| formula | case | functional | remark | result |
|---|---|---|---|---|
| OH on Se's site in free-standing monolayer InSe | - | r2SCAN+rVV10 | such values missed their lab check | transition level above valence band (+1/0) 1.46 eV; transition level below conduction band (+1/0) 0.62 eV; transition level relative to the vacuum level (+1/0) -4.81 eV; transition level above valence band (0/-1) 1.74 eV; transition level below conduction band (0/-1) 0.33 eV; transition level relative to the vacuum level (0/-1) -4.53 eV |
| (CH3)3CN adlayer on the Si-terminated Mo5Si3(110) surface | A = 1.68 nm² | optB88-vdW//rev-vdW-DF2 | not checked against measurements; the surface itself rearranges; a forced packing, past saturation | mean formation energy per adsorbate (4.8 per nm², against CH4(g), NH3(g) and H2(g)) 2.54 eV |
| zinc blende indium monophosphide | substitutional germanium on the indium site (Ge_{In}), q = +1, defect density 1×10²⁰ cm⁻³, without phonon-carrier scattering | PBEsol (partly with r2SCAN force constants) + T-matrix and Boltzmann transport | the same calculation in r2SCAN missed its lab check on dopants that give free carriers; the defect's scattering is probably a little low | lattice thermal conductivity at 300 K (with only the defect's force-constant change) 35.2 W/(m K) |
| [Ru(C7H5O2)(H2O)5]²⁺(aq) | octahedral, doublet, ligand bound by 1 carboxyl O; ligand, in any protonation state: benzoate | B3LYP-D4/C-PCM with 12 explicit outer waters | - | mean bond length from Ru to the ligand's carboxyl O 2.013 Å; mean bond length from Ru to water 2.064 Å; number of hydrogen bonds donated to the outer waters 9; number of hydrogen bonds accepted from the outer waters 3 |
| beta-trisilicon tetranitride | pair made of substitutional boron on the silicon site and substitutional carbon on the silicon site (B_{Si}–C_{Si}), charge 0, spin 1/2, about C1 symmetry, nucleus: N with 3 Si at 1.74 to 1.75 Å, 2.76 Å from the atom with the most spin | HSE06 | - | net p spin on the atom (in its PAW sphere) 0.049 electrons |
| SiH3 on the Si-terminated TiSi2(111) slab (Strukturbericht C54, initial Br adatom density 8.8 per nm²) | A = 1.36 nm² | rev-vdW-DF2 | the surface itself rearranges; an adsorbed state may be short-lived; the layer has a lower arrangement that the search missed; the search may have missed a lower arrangement of the layer; may include a further rebuilding of the surface; the layer is metastable | net Bader charge on the adsorbate 0.10 e; work function change on adsorption 0.05 eV; highest harmonic wavenumber of the adsorbate 2188 cm-1 |
| ZnF2(110) | reaction Zn* + F* + Hhfac(g) → Zn(hfac)* + HF(g) at a top Zn atom (originally bonded to 5 F), 1.65 nm² cell | HSE06-D3(BJ)//r2SCAN+rVV10 | not checked against measurements | reaction energy of the ligand's uptake -0.39 eV |
| amorphous Al2O3 with 7.2 OH/nm² | Mo(CO)6 adsorbed on a full inhibitor layer of 1,2,4-triazole (bound by triazole + OH* → C2H2N3* + H2O; 2.7 per nm²), less one molecule per cell,, 1.11 nm² surface unit cell, gas-phase pressure of 10 Pa | transition-state theory on ωB97M-V//r2SCAN+rVV10 | not checked against measurements; one patch of a glass that a learned potential made; the slab has a lower form; with estimated vibrations | log10 of the equilibrium fractional coverage by the intact molecule, ignoring reactions (250 °C) -6.8 |
| SiCl3CH3 adsorbed on the Ru(0001) surface | - | rev-vdW-DF2 | this method missed its lab check on binding energies | harmonic free energy of adsorption at 10 Pa (200 °C) 0.56 eV; harmonic free energy of adsorption at 10 Pa (300 °C) 0.80 eV; harmonic free energy of adsorption at 10 Pa (400 °C) 1.04 eV |
| elemental silicon-I | substitutional aluminum (Al_{Si}), ground-state configuration in each charge state | DD-r2SCAN | - | relaxation volume (charge -1, Fermi level at the valence band top) 5.4 Å³; relaxation volume (charge -1, Fermi level at the conduction band bottom) 8.1 Å³; slope of the formation energy with tensile biaxial strain in the (001) plane (charge -1, Fermi level at the valence band top) -42 meV/%; slope of the formation energy with tensile strain under uniaxial stress along [110] (charge -1, Fermi level at the valence band top) -20 meV/% |
| Cu atom occupying an Ta site in amorphous Ta39Al14N47 | unweighted average over sites | RPBE on r2SCAN geometries | not checked against measurements; a learned potential made the glass; sites were chosen for an easy hop of the host's atom | barrier to hop into a neighbouring Ta vacancy 0.35 eV |
| the reaction Mo(N(CH3)2)4* → Mo(CH3NCH2)(N(CH3)2)3* + H* on Mo(110) precovered with 11.4 Si per nm² | 1.75 nm² cell | RPBE//rev-vdW-DF2 | - | energy of the transition state relative to the gas-phase reactant 1.07 eV |
| amorphous indium-gallium oxide (1:2 In:Ga) | O atom (bonded to 3 Ga at 1.84 to 1.96 Å) (the lower in coupling of 2 such), no defects, quench #2 | LAK on r2SCAN geometries | such values missed their lab check; a learned potential made the glass | quadrupole coupling C_Q of ¹⁷O 4.91 MHz |
| parkerite-type Pd3Bi2Se2 | r²SCAN geometry, cell setting with c < b < a | HSE06 + Boltzmann transport with a constant mean free path | the same calculation in r2SCAN missed its lab check; the mean Hall coefficient's sign depends on the scattering that is assumed | ordinary weak-field Hall coefficient at 295 K (negative if electron-like) (averaged over directions) 0.148 ×10⁻¹⁰ m³/C |
| 4H-carborundum | substitutional oxygen on the carbon site (O_{C}), 4H phase, 1×10²⁰ cm⁻³ defects on C h sites, charge state +2, without free-carrier scattering | r2SCAN + T-matrix and Boltzmann transport | this method missed its lab check on dopants that give free carriers; the defect's scattering is probably a little low | mean phonon-defect scattering rate from the force-constant change alone (2 THz) 0.18 ns⁻¹; mean phonon-defect scattering rate from the force-constant change alone (3 THz) 1.2 ns⁻¹; mean phonon-defect scattering rate from the force-constant change alone (4 THz) 6.4 ns⁻¹; mean phonon-defect scattering rate from the force-constant change alone (6 THz) 220 ns⁻¹; mean phonon-defect scattering rate from the force-constant change alone (8 THz) 60 ns⁻¹; mean phonon-defect scattering rate from the force-constant change alone (12 THz) 92 ns⁻¹ |
| gaseous ZrClI | name: chloroiodozirconium | PBE0-D3(BJ)//ωB97X-D3(BJ) | the singlet is spin-contaminated, so the true gap is probably about twice this | electronic energy of the singlet relative to the triplet 0.17 eV |